Simulation summary

alpha-cristobalite SiO₂ (101) surface carrying 4.9 × 10¹⁴ single silanols/cm², band of the O-H stretch of hydrogen-bonded OH bonded to Al and Si (one mode per cell) at the reacting site after the step O-SiMe3* + AlCl3 → O-AlCl2* + SiMe3Cl (earlier: SiMe3(NMe2) binds at O-H and loses NMe2 as HNMe2), cell area 1.6 nm²
functional: r2SCAN+rVV10
remark: the product may have lower forms
mean length of the stretching bonds: 0.989 Å
Cartesian force constant between the bond's two atoms (along the bond): 38.4 eV/Å²
hydrogen-bond length from H to O: 2.01 Å